crystal; case; functional; remark; segregation energy E_seg, referenced to the lowest-energy site in bulk Mo (negative means segregation is favorable) [eV]
interstitial C at the asymmetric 61.9° grain boundary (1 -5 5)/(-7 -1 1) (Σ17) in bcc Mo; site ranked 20 of 64 from the most stable by a learned potential, 0.71 solute atoms per nm²; RPBE; not checked against measurements; -1.27